{"compound": "Cs₂MgTe₄Ti", "space_group": "C2/c", "method": "r²SCAN+rVV10", "modulus of rigidity (G) [GPa]": 6, "tensile modulus [GPa]": 17}